DFT results

r²SCAN run on NbSbSi (P4/nmm, no. 129), (101) facet, d_slab = 13.3 Å finished: density of states within about 0.2 eV of the Fermi energy = 0.548 states/eV per atom
PET-OMat-S+D3(BJ) (machine-learned potential) run on AlGaInP3 (Cc, no. 9) finished: lowest ω_opt(Γ) (< 0 if imaginary) = 58.70 cm⁻¹
r²SCAN run on ScFeSi, (100) film, about 10 Å thick (on the ordered crystal's own axes) finished: magnetic moment per atom = 0.63 μB per atom
r²SCAN run on VPd2Ag (P4/mmm) finished: V/N = 15.0 Å³/atom
mBEEF run on CuMg4Zn (I422, no. 97), (100) facet, d_slab = 9.8 Å (remark: doubtful: it includes the strain energy of another functional's geometry) finished: E_surf = 1.03 J m-2
PET-OMat-S (machine-learned potential) run on MnNbPt14 (P4/mmm, no. 123), Pd at the Pt position (Pd_Pt) (site 1 of 5), 1-in-28 replacement finished: substitution energy = -0.21 eV
PET-OMat-S (machine-learned potential) run on Cd2Cu6Mg2PdPt (R3m, no. 160) finished: V/N = 15.3 Å³/atom
PBEsol+SOC run on InTi3 (Fm-3m, no. 225), (110) facet, d_slab = 9.3 Å (remark: doubtful: the cells may differ in a second way, such as a distortion that only some of them made, so their differences needn't come from the stated change) finished: E_surf = 1.53 J m-2
r²SCAN run on FNdSe (P4/nmm, no. 129) finished: calculated gap between the highest occupied and lowest unoccupied levels = 0.000 eV, calculated largest energy gap near the Fermi level = 0.840 eV
PBEsol run on orthorhombic CsPbCl3 (Pnma), neutral Cl vacancy (site 1 of 2), 40-atom cell finished: calculated largest energy gap near the Fermi level = 1.696 eV, calculated gap between the highest occupied and lowest unoccupied levels = 0.000 eV
HISS run on In5Ir2, slab model of the (001) surface, thickness ≈ 11 Å, La substituted for the outermost In finished: calculated VBM–CBM gap = 0.00 eV
PBEsol run on RhCo3Ni2Al6 (C2/m) finished: lattice parameter a = 8.146 Å, cell parameter along the b axis = 5.702 Å, c-axis lattice parameter = 6.417 Å, D_calc = 6.554 g/cc, mean nearest-neighbour distance = 2.463 Å, conventional unit-cell parameter β = 108.1 degrees